Formula  Space group  Case  Functional  Mean NN distance [Å]  Distance between the top and bottom atomic planes of the slab [Å]  Shortest interatomic contact [Å]
TcSrO$_3$  C2/m  (001) surface plane, 12.3 Å film  r²SCAN  1.989  10.70  1.749